[HSE06-D3(BJ)//r2SCAN+rVV10] adsorbate-free In2O3(111) (bixbyite), reaction InCl3(CO)2* + 3 H* (on O) → In vacancy holding 3 H + InCl3(CO)2(g) at a top In atom (originally bonded to 5 O), 1.78 nm^2 surface supercell (remark: not checked against measurements; a state may be metastable): energy change on desorption of the etch product = 2.56 eV
[RPBE//r2SCAN+rVV10] (0001) LaF3, reaction La(NMe2)3* → La vacancy + La(NMe2)3(g) at a top La atom (originally bonded to 9 F), 1.33 nm^2 surface supercell (remark: not checked against measurements; a state may be metastable): energy change on desorption of the etch product = 0.31 eV
[RPBE//r2SCAN+rVV10] (10-14) NiCl2, reaction Ni(hfac)2* → Ni vacancy + Ni(hfac)2(g) at a top Ni atom (originally bonded to 5 Cl), 1.44 nm^2 surface supercell (remark: not checked against measurements; a structure isn't fully relaxed; another spin state is close in energy; crowded by its periodic images): energy change on desorption of the etch product = -1.45 eV
[ωB97M-V//r2SCAN+rVV10] α-AlF3(01-12) with one added AlF3 unit, reaction Al(PMe3)2* + 3 F* → AlF3(PMe3)2(g) at the added Al atom (originally bonded to 5 F), 1.92 nm² cell (remark: not checked against measurements; a state may be metastable): energy change on desorption of the etch product = 3.48 eV
[r2SCAN+rVV10] amorphous Al2O3 with 7.2 F per nm², reaction Al(C2H5)2* + F* → Al vacancy + AlF(C2H5)2(g) at a top Al atom (originally bonded to 2 O and 2 F), 1.11 nm² cell (remark: not checked against measurements; a state may be metastable; one patch of a glass that a learned potential made; the surface is metastable, as it has a lower form): energy change on desorption of the etch product = 2.87 eV
[rev-vdW-DF2//r2SCAN+rVV10] fluorinated monoclinic ZrO2(-111), with 18.0 F per nm², reaction ZrH2* + 2 F* → Zr vacancy + ZrH2F2(g) at a top Zr atom (originally bonded to already come out onto the surface, 6.4 Å from its site, and has 6 F), in a rebuilt form of the surface, 1.33 nm² cell (remark: not checked against measurements; includes a rearrangement of the surface; the surface has many rebuilt forms, and lower ones may exist; the surface is metastable, as it has a lower form): energy change on desorption of the etch product = 2.53 eV
[HSE06-D3(BJ)//r2SCAN+rVV10] amorphous-state HfF4, reaction Hf(py)2* + 4 F* → Hf vacancy + HfF4(py)2(g) (py = pyridine) at a top Hf atom (originally bonded to 6 F), 1.39 nm^2 surface supercell (remark: not checked against measurements; a state may be metastable; one site of one small amorphous model): energy change on desorption of the etch product = 3.33 eV
[RPBE//r2SCAN+rVV10] chlorinated m-HfO2(-111), Cl areal density 9.2 × 10¹⁴ cm⁻², reaction Hf(hfac)4* → Hf vacancy + Hf(hfac)4(g) at a top Hf atom (originally bonded to 4 O and 3 Cl), 1.31 nm^2 surface supercell (remark: not checked against measurements; crowded by its periodic images; includes the strain of a crowded layer; may include a rearrangement of the surface): energy change on desorption of the etch product = -1.36 eV
[HSE06-D3(BJ)//r2SCAN+rVV10] ScF3 (100) facet at its site of sixfold coordination, reaction Sc* + 3 F* → Sc vacancy + ScF3(g) at a top Sc atom (originally bonded to 6 F), 1.62 nm^2 surface supercell (remark: not checked against measurements; includes a rearrangement of the surface; the vacancy's form may be peculiar to r2SCAN+rVV10): energy change on desorption of the etch product = 5.08 eV
[RPBE//r2SCAN+rVV10] β-ZrF4 (-111) surface, reaction Zr(HCOO)* + 3 F* → Zr vacancy + ZrF3(HCOO)(g) at a top Zr atom (originally bonded to 6 F), 1.80 nm^2 surface supercell (remark: not checked against measurements): energy change on desorption of the etch product = 0.24 eV
[r2SCAN+rVV10] fluorinated wurtzite ZnO (10-10) surface with an F coverage of 11.9 nm⁻², reaction Zn(OH)2* → Zn vacancy + Zn(OH)2(g) at a top Zn atom (originally bonded to 4 F and 1 O), 1.34 nm^2 surface supercell (remark: not checked against measurements; the surface is metastable, as it has a lower form): energy change on desorption of the etch product = 3.27 eV
[RPBE//r2SCAN+rVV10] clean (010)-oriented β-Ga2O3 slab, reaction GaCl3(TMEDA)* + 3 H* (on O) → Ga vacancy holding 3 H + GaCl3(TMEDA)(g) (TMEDA = tetramethylethylenediamine) at a top Ga atom (originally bonded to 3 O), 1.37 nm^2 surface supercell (remark: not checked against measurements; a state may be metastable; the surface is metastable, as it has a lower form): energy change on desorption of the etch product = 0.16 eV
[rev-vdW-DF2//r2SCAN+rVV10] (100) HfF4, reaction Hf(OCH3)4* → Hf vacancy + Hf(OCH3)4(g) at a top Hf atom (originally bonded to 6 F), 1.52 nm^2 surface supercell (remark: not checked against measurements; a state may be metastable): energy change on desorption of the etch product = 3.33 eV
[r2SCAN+rVV10] (001) CuCl2, reaction Cu(py)2* + 2 Cl* → Cu vacancy + CuCl2(py)2(g) (py = pyridine) at a top Cu atom (originally bonded to 4 Cl), 1.67 nm^2 surface supercell (remark: not checked against measurements; a lower magnetic state may exist; a state may be metastable): energy change on desorption of the etch product = 2.30 eV
[ωB97M-V//r2SCAN+rVV10] (001) SnF4, reaction Sn(HCOO)* + 3 F* → Sn vacancy + SnF3(HCOO)(g) at a top Sn atom (originally bonded to 6 F), 1.65 nm^2 surface supercell (remark: not checked against measurements): energy change on desorption of the etch product = 4.11 eV
[ωB97M-V//r2SCAN+rVV10] five-coordinate site of GaF3(01-12), reaction Ga(NMe2)3* → Ga vacancy + Ga(NMe2)3(g) at a top Ga atom (originally bonded to 5 F), 2.01 nm^2 surface supercell (remark: not checked against measurements; a state may be metastable): energy change on desorption of the etch product = 5.09 eV